At the r2SCAN-D4//ωB97X-D3(BJ) level, the dissociative attachment process e + CH2FCl → F + CH2Cl⁻ in the gas phase (remark: not checked against measurements) shows a thermochemical threshold energy at 0 K of 4.07 eV.
According to ωB97M-V//ωB97X-D3(BJ), dissociative electron capture by gaseous InCl2(OCH2CF3) to form the InCl2⁻ anion and neutral OCH2CF3 (remark: not checked against measurements) has a thermochemical threshold energy at 0 K of -0.17 eV.
At the B2GP-PLYP-D3(BJ)//ωB97X-D3(BJ) level, the gas-phase dissociative ionization e⁻ + WHCl4 → WCl4 + H⁺ + 2 e⁻ (remark: not checked against measurements) shows a thermochemical threshold energy at 0 K of 15.46 eV.
At the B2GP-PLYP-D3(BJ)//ωB97X-D3(BJ) level, the gas-phase ion-pair formation e⁻ + CoCp(CO) → CoCp⁻ + CO⁺ + e⁻ (remark: not checked against measurements; a structure keeps a stray imaginary mode) shows a thermochemical threshold energy at 0 K of 15.34 eV.
At the r2SCAN-D4//ωB97X-D3(BJ) level, the dissociative attachment process e + SiHFI → I + SiHF⁻ in the gas phase (remark: not checked against measurements) shows a thermochemical threshold energy at 0 K of 1.31 eV.
According to B2GP-PLYP-D3(BJ)//ωB97X-D3(BJ), the gas-phase dissociative electron attachment e⁻ + BMe2(NHtBu) → BMe2 + NHtBu⁻ (remark: not checked against measurements) has a thermochemical threshold energy at 0 K of 4.74 eV.
According to CCSD(T)//ωB97X-D3(BJ), the gas-phase ion-pair formation e⁻ + CH3OO → OCH3⁺ (rearranged) + O⁻ + e⁻ (parent molecule: methylperoxyl radical) (remark: not checked against measurements) has a thermochemical threshold energy at 0 K of 8.28 eV.
At the B2GP-PLYP-D3(BJ)//ωB97X-D3(BJ) level, the gas-phase dissociative electron attachment e⁻ + InCl(OiPr) → InCl + OiPr⁻ (remark: not checked against measurements) shows a thermochemical threshold energy at 0 K of -0.62 eV.